tetragonal Ga$_2$Co$_4$Mn$_2$C(101) surface in I4/mmm, #139, film thickness 4.2 Å by r²SCAN => DOS within ~0.2 eV of E$_F$ 0.583 states/eV per atom, spin polarization near E$_F$ -47.77 %, max. atomic spin moment m$_s$ 3.543 Bohr magnetons
ZrLiSe$_2$, slab model of the (11$\bar{2}$0) surface, ≈11 Å thick, Se → Te substitution at the outermost Se sites by r²SCAN => WF 4.5 eV
hexagonal GaAuHf$_4$N$_2$ in P$\bar{6}$m2, #187, Ge atom occupying a Ga lattice site, 1 in every 4 substituted by HSE06 => substitutional energy 0.0 eV
orthorhombic Cu$_3$CaO$_4$ in Cmmm, #65 by r²SCAN => lattice parameter a 5.421 Å, b 10.83 Å, unit-cell parameter c 3.271 Å
triclinic Cu$_2$MgP$_2$O$_8$ in P1, #1, Ge atom occupying a P lattice site (site 2 of 2), 1 in every 8 substituted by PBEsol => computed energy of the lowest unoccupied state relative to the highest occupied state 0.041 eV
MnAu4Al2 in I4/mmm, neutral Mn interstitial, 28-atom cell by HSE06 => DOS within ~0.4 eV of E$_F$ 0.272 states/eV per atom, spin polarization near E$_F$ -3.72 %, net spin magnetization integrated over the cell 4.67 Bohr magnetons, max. atomic spin moment m$_s$ 4.491 Bohr magnetons
Sb4Te3 in R-3m by GAM => computed energy of the lowest unoccupied state relative to the highest occupied state 0.046 eV
tetragonal BiSnAg(110) surface in I4mm, #107, film thickness 11.9 Å by PET-OMAD-S (machine-learned potential) => γ$_{surf}$ 0.4 J m-2
orthorhombic RuMoNb$_3$(001) surface in Cmcm, #63, film thickness 9.0 Å by r²SCAN => average nearest-neighbour interatomic distance 2.656 Å, height difference between the highest and lowest nuclei in the film 6.712 Å, shortest interatomic distance 2.569 Å
monoclinic Y$_6$N$_5$F(010) surface in C2/m, #12, film thickness 5.2 Å by PBEsol => computed E$_g$ 0.0 eV
tetragonal Pd$_2$CoFeP$_2$ in P$\bar{4}$m2, #115, Sb atom occupying a P lattice site, 1 in every 8 substituted by HSE12s => DOS within ~0.4 eV of E$_F$ 0.318 states/eV per atom
tetragonal Zn$_2$CuNiPt$_2$Ti$_2$ in P$\bar{4}$m2, #115, neutral vacant Ni site, 32-atom simulation cell, with respect to the elemental phases by AM05 (remark: doubtful: it includes the strain energy of another functional's geometry) => E$_{form}$ 0.8 eV
monoclinic BiLaO$_3$ in P2$_1$/c, #14 by MACE-MPA-0 (machine-learned potential) => formation energy from the elements -2.4 eV/atom
monoclinic Ga$_{10}$AgLa$_2$ in C2/m, #12, In atom occupying a Ga lattice site (site 1 of 4), 1 in every 40 substituted by HSE06 => substitutional energy 0.3 eV
tetragonal Pd$_4$YSb$_2$(001) surface in P4$_2$/mnm, #136, film thickness 10.8 Å by SevenNet-0 (machine-learned potential) => γ$_{surf}$ 0.9 J m-2
orthorhombic Mo$_2$BaF$_8$(010) surface in Immm, #71, film thickness 8.3 Å by WC (remark: not the ground state; doubtful: it includes the strain energy of another functional's geometry) => γ$_{surf}$ 0.1 J m-2
cubic SnRuVTi(110) surface in F$\bar{4}$3m, #216, film thickness 6.7 Å by vdW-DF-cx => WF 4.1 eV
tetragonal NiFr$_2$O$_2$ in I4/mmm, #139 by HLE17 => max. atomic spin moment m$_s$ 1.192 Bohr magnetons
hexagonal Ir$_3$Ru(10$\bar{1}$0) surface in P6$_3$/mmc, #194, film thickness 9.4 Å by SG4 => DOS within ~0.2 eV of E$_F$ 1.356 states/eV per atom
monoclinic In$_2$Ag$_2$SO$_3$ in Pm, #6, neutral vacant Ag site (next to 2 O), 32-atom simulation cell, with respect to the elemental phases by BEEF-vdW (remark: doubtful: it includes the strain energy of another functional's geometry) => E$_{form}$ 0.3 eV
cubic V$_2$Nb in Fd$\bar{3}$m, #227, neutral vacant Nb site, 24 atoms/cell by HISS+SOC (remark: doubtful: the average over energy may be far from the value at the Fermi level itself, and can even change the other way) => DOS within ~0.4 eV of E$_F$ 0.775 states/eV per atom
tetragonal Al$_6$Zn$_2$Sr in P4/mmm, #123 by PBEsol => lattice parameter a 4.094 Å, unit-cell parameter c 9.827 Å
KLi2LuSb2 in P-3m1 by PET-OMAD-S (machine-learned potential) => bulk modulus B$_0$ 25 GPa
monoclinic Sn$_2$ZnSr in P2$_1$/m, #11 by r2SCAN+SOC => DOS within ~0.2 eV of E$_F$ 0.223 states/eV per atom
tetragonal CrCs$_4$Se$_4$ in I$\bar{4}$2m, #121 by vdW-DF2 => max. atomic spin moment m$_s$ 1.893 Bohr magnetons
monoclinic Bi$_4$LaBa$_{15}$Se$_8$ in Pm, #6 by r²SCAN => DOS within ~0.4 eV of E$_F$ 0.680 states/eV per atom
Sb$_2$STe$_2$, two-dimensional crystal by PBEsol (remark: doubtful) => valence band maximum below the vacuum level 5.2 eV
orthorhombic ordered Sn$_{0.6}$Si$_{0.2}$Ge$_{0.2}$ in Imm2, #44 by r²SCAN => formation energy from the elements 0.1 eV/atom
monoclinic InK$_3$P$_2$ in C2/c, #15, Te atom occupying a P lattice site, 1 in every 8 substituted by r²SCAN => lattice parameter a 10.41 Å, b 14.75 Å, unit-cell parameter c 6.913 Å, average nearest-neighbor distance at the 2-coordinate dopant site 3.160 Å, relative change in mean atomic volume 4.962 %
orthorhombic W$_6$NbTa$_5$(001) surface in Immm, #71, film thickness 6.8 Å by r²SCAN => WF 4.9 eV
trigonal ordered GaTe$_{0.625}$S$_{0.375}$ in P3m1, #156, Sb atom occupying a S lattice site (site 2 of 3), 1 in every 9 substituted by r2SCAN+D3(BJ) => substitutional energy 1.5 eV
orthorhombic Mn$_3$TiLa$_2$B$_4$ in C222, #21 by MACE-MPA-0 (machine-learned potential) => G$_{Hill}$ 39.89 GPa, aggregate Young's modulus Y (VRH) 104.9 GPa, max. Γ phonon freq. (computed cell) 507.4 1/cm, ν$_{VRH}$ 0.315, polycrystalline longitudinal sound velocity 4.882 km/s, polycrystalline transverse sound velocity 2.539 km/s